Pt adatom on Cu(110) by r2SCAN+rVV10 (remark: this method missed its lab check on metal adatoms) -> E_ads (vs. isolated atom, negative = bound) -5.841 eV
Bi adatom on Ta(100) by r2SCAN+rVV10 (remark: this method missed its lab check on metal adatoms) -> E_ads (vs. isolated atom, negative = bound) -5.061 eV